DFT results

Formula; System; Method; Remark; Result
LaSc0.75Y0.25O3–CaZrO3 heterointerface grown on SrZr0.25Sn0.75O3(001); -; a dielectric-dependent hybrid + SOC; this method failed a lab check: barrier for electrons; conduction band offset ΔE_c (positive if lower in LaSc0.75Y0.25O3) -0.678 eV
P-4m2 InGaAs2(001) [zincblende (100)] grown on I-42d MgGeP2(001); -; HSE06; not checked against measurements; "valence band offset ΔE_v (positive if lower in MgGeP2) 0.72 eV; conduction band offset ΔE_c (positive if lower in MgGeP2) -0.78 eV"
CoAl(110) on Al-ended V2AlC(0001) (211 MAX structure); -; r2SCAN+rVV10; -; "work of separation W_sep 3.65 J/m^2; work of adhesion (capped at twice the metal surface energy) 3.65 J/m^2; equilibrium wetting angle θ_eq 69 deg; equilibrium interface separation d_eq 2.14 Å"
I-42m V3S(101) on P2/c InNbO4(010); -; r2SCAN+rVV10; -; "minimum interfacial distance 1.93 Å; interface dipole barrier 0.16 eV"
Cmcm ZrSi2(010)/P63/mmc YCuO2(10-10) interface; -; r2SCAN+rVV10; this method failed a lab check: work of separation; work of separation W_sep 2.17 J/m^2
I41/amd Sn(110) on P42/mbc SeO2(100); -; r2SCAN+rVV10; this method failed a lab check: work of separation; work of separation W_sep 0.73 J/m^2
crystalline Zr3NbC4 on amorphous ZrO2; -; r2SCAN with HSE06 band edges; "a learned potential made the glass; doubtful"; E_F − E_v at the interface 3.753 eV
P63/mmc Ti2GaN(0001)/Pnma YScO3(100) interface; -; r2SCAN+rVV10; this method failed a lab check: work of separation; work of separation W_sep 2.35 J/m^2
Fe(110) on YF3(111) (β-YF3 structure); -; r2SCAN+rVV10; this method failed a lab check: a work of adhesion's change between two substrates; "work of separation W_sep 0.84 J/m^2; work of adhesion (capped at twice the metal surface energy) 0.84 J/m^2; equilibrium wetting angle θ_eq 135 deg"
largely disordered HfRu in contact with ZrO2, with 7 O/nm² at the interface; -; r²SCAN; a learned potential made the glass; workfunction of the detached gate metal 4.231 eV
V(110) on Y-ended YB2(11−21) (aluminium diboride structure); -; r2SCAN+rVV10; -; equilibrium interface separation d_eq 1.88 Å
crystalline Au3Ir on amorphous Al2O3 with 2 O/nm² between them; -; r²SCAN; "a learned potential made the glass; this method failed its lab check"; WF_eff 6.008 eV
Ag(001) on B-ended ZrB2(0001) (aluminium diboride structure); -; r2SCAN+rVV10; -; "work of separation W_sep 2.90 J/m^2; work of adhesion (capped at twice the metal surface energy) 2.59 J/m^2; equilibrium wetting angle θ_eq 0 deg; equilibrium interface separation d_eq 2.16 Å"
β-Ga2O3–β-Al0.25In0.25Ga1.5O3 heterointerface grown on β-Ga2O3(010); -; a dielectric-dependent hybrid + SOC; this method failed a lab check: barrier for holes; valence band offset ΔE_v (positive if lower in β-Al0.25In0.25Ga1.5O3) -0.028 eV
Pna21 MgGeN2(010)/P3121 GeO2(10-10) interface; -; r2SCAN+rVV10; -; "minimum interfacial distance 1.77 Å; interface dipole barrier -1.53 eV"
P212121 GeF2(100) grown on P-3m1 MgI2(01-11); -; r2SCAN+rVV10 with HSE06 band edges; -; "valence band offset ΔE_v (positive if lower in MgI2) -1.05 eV; conduction band offset ΔE_c (positive if lower in MgI2) -0.05 eV"
CuS2 in contact with SiGe(110); -; r2SCAN with HSE06 band edges; this method failed its lab check; "E_c − E_F at the interface 0.34 eV; E_F − E_v at the interface 0.70 eV"
crystalline Nb3Ti on amorphous Al2O3 with 7 O/nm² between them; -; r2SCAN with HSE06 band edges; "a learned potential made the glass; doubtful"; E_F − E_v at the interface 4.012 eV
bilayer Bi2Te3; -; r2SCAN+rVV10; -; "layer-breathing force constant per unit area (K_z) 33.1 GPa/nm; tangential interface stiffness (K_t) 17.2 GPa/nm; vertical separation Δz from the lower layer's top atom to the upper layer's bottom atom 2.989 Å"
Cd(0001) on LaOBr(001) (matlockite structure); -; r2SCAN+rVV10 with HSE06 band edges; -; E_c − E_F at the interface 1.13 eV
crystalline HfTiC2 in contact with HfSiO4, with 2 O/nm² at the interface; -; r²SCAN; a learned potential made the glass; "workfunction of the detached gate metal 4.527 eV; unrelaxed work of adhesion 2.531 J/m^2"
a-SiO2/largely crystalline HfO2 with a mixed CaO_x–TaO_x layer (50% Ca, 50% Ta); -; r²SCAN; a learned potential made the glass; "threshold voltage shift -0.554 V; additional thickness 2.714 Å; (E − E_crystalline oxide) per cation -0.331 eV"
Bi_Si substitutional defect at the C54 TiSi2(111)/Si(001) interface; 1.12×10¹⁴ per cm²; HSE06; "an idealized interface; the same calculation in r2SCAN failed its lab check"; "interface segregation energy E_seg with respect to bulk Si -1.10 eV; difference in dopant formation energy, interface minus bulk C54-TiSi2 -1.74 eV; impurity energy in bulk C54 TiSi2 referenced to bulk Si 0.63 eV; change in n-type Schottky barrier height (doped − undoped) -0.01 eV"
F-43m SiGe(110) grown on F-43m CuBr(110); -; r2SCAN+rVV10 with HSE06 band edges; not checked against measurements; "valence band offset ΔE_v (positive if lower in CuBr) 0.71 eV; conduction band offset ΔE_c (positive if lower in CuBr) -0.47 eV"
Ge/Si0.9375Sn0.0625 on Si(110); -; HSE06 + SOC; -; "conduction band offset ΔE_c (positive if lower in Ge) -0.211 eV; valence band offset ΔE_v (positive if lower in Si0.9375Sn0.0625) 0.816 eV; theoretical bandgap of Ge 0.173 eV; theoretical bandgap of Si0.9375Sn0.0625 0.778 eV"
BiAl0.5Sc0.5O3–AgNbO3 heterointerface grown on Ba0.5Pb0.5TiO3(001); -; a dielectric-dependent hybrid + SOC; -; "valence band offset ΔE_v (positive if lower in AgNbO3) -0.272 eV; theoretical bandgap of BiAl0.5Sc0.5O3 3.551 eV; theoretical bandgap of AgNbO3 2.268 eV"
Gd in contact with SiGe(110); -; r2SCAN with HSE06 band edges; 4f levels left out; "E_c − E_F at the interface 0.55 eV; E_F − E_v at the interface 0.49 eV"
Fm-3m TaN(100)/R-3m RbSmSe2(10-14) interface; -; r2SCAN+rVV10; -; "minimum interfacial distance 2.43 Å; interface dipole barrier 0.31 eV"
R-3c Zr3O(0001)/P3121 Se(10-10) interface; -; r2SCAN+rVV10; this method failed a lab check: work of separation; work of separation W_sep 4.48 J/m^2
Pna21 CdP2(100) on Fm-3m SrTe(100); -; r2SCAN+rVV10; -; "work of separation W_sep 0.48 J/m^2; minimum interfacial distance 2.99 Å; interface dipole barrier 0.72 eV"
P42/mnm MoO2(100) on R-3m CuInO2(11-20); -; r2SCAN+rVV10; -; "minimum interfacial distance 2.01 Å; interface dipole barrier 1.04 eV"
crystalline MoN in contact with HfSiO4; -; r²SCAN; "a learned potential made the glass; this method failed its lab check"; WF_eff 4.128 eV